At the r2SCAN+rVV10 level, downeyite (SeO₂) shows an average vibrational frequency of the selenium atoms of 238 1/cm and an average vibrational frequency of the oxygen atoms of 431 1/cm.